Computed values

## c-silicon, N interstitial defect paired with an O interstitial defect, charge -1, Cs symmetry, atom: the defect's N, with 3 Si as neighbours
r²SCAN results
on-site force constant along the stiffest axis (all other atoms fixed): 39.8 eV/Å²
middle eigenvalue of the on-site force-constant matrix with all other atoms held fixed: 25.3 eV/Å²
self-force constant along the softest principal axis with the rest of the lattice frozen: 4.21 eV/Å²

## wurtzite aluminum nitride, Be at the Al position paired with C at the N position, charge 0, C3v symmetry, atom: the defect's C, with 3 Al as neighbours
r²SCAN results
on-site force constant along the stiffest axis (all other atoms fixed): 23.0 eV/Å²
middle eigenvalue of the on-site force-constant matrix with all other atoms held fixed: 22.9 eV/Å²
self-force constant along the softest principal axis with the rest of the lattice frozen: 7.50 eV/Å²

## 4H-silicon carbide, C-on-Si antisite defect paired with O at the C position, 4H polytype, charge +2, Cs symmetry, atom: the defect's C, with 3 C as neighbours
r²SCAN results
on-site force constant along the stiffest axis (all other atoms fixed): 31.1 eV/Å²
middle eigenvalue of the on-site force-constant matrix with all other atoms held fixed: 30.7 eV/Å²
self-force constant along the softest principal axis with the rest of the lattice frozen: 21.7 eV/Å²

## rhombohedral LaAlO3 [R-3c], interstitial H, charge +1, C1 symmetry, atom: the defect's H, with 1 O and 2 La as neighbours
r²SCAN results
on-site force constant along the stiffest axis (all other atoms fixed): 37.7 eV/Å²
middle eigenvalue of the on-site force-constant matrix with all other atoms held fixed: 4.83 eV/Å²
self-force constant along the softest principal axis with the rest of the lattice frozen: 3.47 eV/Å²
harmonic ZPE(H) − ZPE(D): 94 meV

## zinc-blende gallium(III) arsenide, C at the As position, charge -1, Td symmetry, atom: the defect's C, with 4 Ga as neighbours
r²SCAN results
on-site force constant along the stiffest axis (all other atoms fixed): 13.1 eV/Å²
middle eigenvalue of the on-site force-constant matrix with all other atoms held fixed: 13.1 eV/Å²
self-force constant along the softest principal axis with the rest of the lattice frozen: 13.1 eV/Å²

## monoclinic gallia, C at the O position paired with C at the O position, charge -1, at a 3-fold site of O, Ci but nearly C2h symmetry, atom: the other of the defect's two C, with 1 C and 3 Ga as neighbours
r²SCAN results
on-site force constant along the stiffest axis (all other atoms fixed): 32.5 eV/Å²
middle eigenvalue of the on-site force-constant matrix with all other atoms held fixed: 23.5 eV/Å²
self-force constant along the softest principal axis with the rest of the lattice frozen: 17.0 eV/Å²

## monoclinic zirconium oxide, Al at the Zr position paired with a H interstitial defect, charge -2, C1 symmetry, atom: the defect's Al, with 5 O as neighbours
r²SCAN results
on-site force constant along the stiffest axis (all other atoms fixed): 18.1 eV/Å²
middle eigenvalue of the on-site force-constant matrix with all other atoms held fixed: 15.1 eV/Å²
self-force constant along the softest principal axis with the rest of the lattice frozen: 11.6 eV/Å²

## boron nitride (BN) [#216], H interstitial defect, charge +1, Cs symmetry, atom: the defect's H, with 1 N and 1 B as neighbours
r²SCAN results
on-site force constant along the stiffest axis (all other atoms fixed): 43.5 eV/Å²
middle eigenvalue of the on-site force-constant matrix with all other atoms held fixed: 6.81 eV/Å²
self-force constant along the softest principal axis with the rest of the lattice frozen: 1.97 eV/Å²
harmonic ZPE(H) − ZPE(D): 96 meV

## wurtzite gallium(III) nitride [#186], S at the N position paired with a N interstitial, charge 0, Cs symmetry, atom: the defect's S, with 1 N and 3 Ga as neighbours
r²SCAN results
on-site force constant along the stiffest axis (all other atoms fixed): 38.3 eV/Å²
middle eigenvalue of the on-site force-constant matrix with all other atoms held fixed: 29.2 eV/Å²
self-force constant along the softest principal axis with the rest of the lattice frozen: 2.49 eV/Å²

## IGZO (InGaZnO4) [#10], Mg at the Zn position, Ga and Zn ordered in rows, charge 0, Cs symmetry, atom: the defect's Mg, with 5 O as neighbours
r²SCAN results
on-site force constant along the stiffest axis (all other atoms fixed): 14.7 eV/Å²
middle eigenvalue of the on-site force-constant matrix with all other atoms held fixed: 14.4 eV/Å²
self-force constant along the softest principal axis with the rest of the lattice frozen: 10.4 eV/Å²

## cubic yttrium(III) oxide, Ge at the Y position paired with N at the O position, charge 0, C1 symmetry, atom: the defect's N, with 1 Ge, 3 Y and 2 O as neighbours
r²SCAN results
remark: the defect has a further local mode, which wasn't calculated
on-site force constant along the stiffest axis (all other atoms fixed): 22.5 eV/Å²
middle eigenvalue of the on-site force-constant matrix with all other atoms held fixed: 8.14 eV/Å²
self-force constant along the softest principal axis with the rest of the lattice frozen: 7.88 eV/Å²

## α-quartz silicon dioxide [#154], C at the O position paired with a K interstitial defect, charge +1, C1 symmetry, atom: the defect's C, with 2 Si and 1 K as neighbours
r²SCAN results
on-site force constant along the stiffest axis (all other atoms fixed): 39.4 eV/Å²
middle eigenvalue of the on-site force-constant matrix with all other atoms held fixed: 8.58 eV/Å²
self-force constant along the softest principal axis with the rest of the lattice frozen: 6.51 eV/Å²

## monoclinic hafnium dioxide [#14], N interstitial defect, charge 0, at a 3-fold site of O, C1 symmetry, atom: the defect's N, with 1 O and 4 Hf as neighbours
r²SCAN results
on-site force constant along the stiffest axis (all other atoms fixed): 26.9 eV/Å²
middle eigenvalue of the on-site force-constant matrix with all other atoms held fixed: 14.8 eV/Å²
self-force constant along the softest principal axis with the rest of the lattice frozen: 5.35 eV/Å²

## 2H-MoS2 [P63/mmc], C on S's site next to interstitial H, 2H polytype, at the measured lattice, charge -1, C3v symmetry, atom: the defect's C, with 1 H and 3 Mo as neighbours
r²SCAN results
on-site force constant along the stiffest axis (all other atoms fixed): 48.4 eV/Å²
middle eigenvalue of the on-site force-constant matrix with all other atoms held fixed: 14.5 eV/Å²
self-force constant along the softest principal axis with the rest of the lattice frozen: 14.3 eV/Å²

## beta-Si3N4 [P63/m], C on Si's site next to P on Si's site, charge 0, C1 symmetry, atom: the defect's P, with 4 N as neighbours
r²SCAN results
on-site force constant along the stiffest axis (all other atoms fixed): 67.4 eV/Å²
middle eigenvalue of the on-site force-constant matrix with all other atoms held fixed: 38.8 eV/Å²
self-force constant along the softest principal axis with the rest of the lattice frozen: 36.4 eV/Å²

## α-aluminium oxide, H interstitial defect paired with a H interstitial defect, charge 0, Ci symmetry, atom: one of the defect's two H, with 1 H as neighbours
r²SCAN results
on-site force constant along the stiffest axis (all other atoms fixed): 43.9 eV/Å²
middle eigenvalue of the on-site force-constant matrix with all other atoms held fixed: 5.61 eV/Å²
self-force constant along the softest principal axis with the rest of the lattice frozen: 2.32 eV/Å²
harmonic ZPE(H) − ZPE(D): 83 meV

## diamond-cubic germanium, C interstitial defect, at the measured lattice, charge 0, Cs symmetry, atom: the defect's C, with 3 Ge as neighbours
r²SCAN results
remark: the ground state's spin is unsure
on-site force constant along the stiffest axis (all other atoms fixed): 22.1 eV/Å²
middle eigenvalue of the on-site force-constant matrix with all other atoms held fixed: 22.0 eV/Å²
self-force constant along the softest principal axis with the rest of the lattice frozen: 2.60 eV/Å²

## Cu2O [Pn-3m], Na on Cu's site next to interstitial H, charge 0, C1 but nearly Cs symmetry, atom: the defect's H, with 3 Cu and 1 Na as neighbours
r²SCAN results
on-site force constant along the stiffest axis (all other atoms fixed): 4.98 eV/Å²
middle eigenvalue of the on-site force-constant matrix with all other atoms held fixed: 2.40 eV/Å²
self-force constant along the softest principal axis with the rest of the lattice frozen: 2.05 eV/Å²
harmonic ZPE(H) − ZPE(D): 49 meV

## bixbyite In2O3 [Ia-3], C on O's site next to C on O's site, charge +4, C1 symmetry, atom: the defect's C nearest to O, with 2 O and 1 C as neighbours
r²SCAN results
remark: further local modes may be missing
on-site force constant along the stiffest axis (all other atoms fixed): 61.8 eV/Å²
middle eigenvalue of the on-site force-constant matrix with all other atoms held fixed: 46.5 eV/Å²
self-force constant along the softest principal axis with the rest of the lattice frozen: 21.2 eV/Å²